{"compound": "rhombohedral KDyO₂", "space_group": "R3̄m", "method": "r2SCAN", "volumetric mass density [g/cc]": 6.07, "E_compound − E_competing phases [meV atom⁻¹]": -155, "expt.": "density = 5.95 g/cm³ (α-NaFeO2 type, powder, directly measured, not X-ray density)"}
{"compound": "tetragonal CdBeTe₂", "space_group": "I4̄2d", "method": "r2SCAN+rVV10", "volumetric mass density [g/cc]": 5.63, "E_compound − E_competing phases [meV atom⁻¹]": 18, "crystal binding energy relative to isolated atoms [eV atom⁻¹]": 3.03}
{"compound": "Tl2HfO3", "space_group": "P21/m", "method": "r2SCAN", "volumetric mass density [g/cc]": 8.92, "E_compound − E_competing phases [meV atom⁻¹]": 45, "crystal binding energy relative to isolated atoms [eV atom⁻¹]": 5.36}
{"compound": "YRh3", "space_group": "P63/mmc", "method": "r2SCAN+rVV10", "volumetric mass density [g/cc]": 9.75, "E_compound − E_competing phases [meV atom⁻¹]": -8, "crystal binding energy relative to isolated atoms [eV atom⁻¹]": 6.03, "electronic DOS g(EF) [per eV per atom]": 0.80}